Computed values

According to HSE06 hybrid DFT, a complex of one oxygen vacancy and 2 hydrogen atoms near the interface of amorphous SiO₂ with the β-Ga₂O₃(-201) substrate (1.0 Å inside β-phase Ga₂O₃ from interface #1) (remark: one site in one model; the passivant doesn't stay bonded at the defect; a nearby site is lower; a lower state of another sort isn't counted; includes a wider rearrangement of the stack; its depth differs with its charge; this method missed its lab check) has a transition level above valence band of β-Ga2O3 (+4/+2) of 1.96 eV.